Simulation summary

formula  system  method  remark  nuclear quadrupole coupling constant C_Q of ¹⁷O [MHz]  electric field gradient asymmetry parameter
a-InGaZnO4 cooled at a rate of 3 × 10¹² K/s  O atom (bonded to 2 In, 1 Ga and 1 Zn; 3.23 Å from the defect) at interstitial H (charge -1; as a hydroxyl; nearest metals Ga at 2.4 Å, Zn at 2.6 Å, Ga at 2.6 Å, In at 2.7 Å and In at 2.9 Å)  r2SCAN  such values missed their lab check; a learned potential made the glass; metals trap two of the electrons, and in HSE06 such forms are almost never as stable as charge +1; includes a lasting rearrangement of the glass  1.71  0.49